Computed values

We ran DFT-r2SCAN on a MgSr$_{8}$Ba$_{2}$(001) slab [C2/m, No. 12] (8.7 Å film) and found that its DOS near E$_{F}$ (about ±0.2 eV) is 1.444 states/eV per atom.
We ran HLE17 on a Ga$_{2}$Ag$_{3}$Sc$_{2}$(110) slab [Cmmm, No. 65] (12.0 Å film) and found that its DOS near E$_{F}$ (about ±0.2 eV) is 0.623 states/eV per atom.
We ran r²SCAN+rVV10 on a CuCo$_{2}$Ti$_{2}$(100) slab [P4/mbm, No. 127] (10.0 Å film) and found that its DOS near E$_{F}$ (about ±0.2 eV) is 0.873 states/eV per atom.
When a BiSn$_{2}$Sr$_{2}$(110) slab [Cmmm, No. 65] (4.4 Å film) is calculated with DFT-HSE06, the DOS near E$_{F}$ (about ±0.2 eV) is 0.951 states/eV per atom.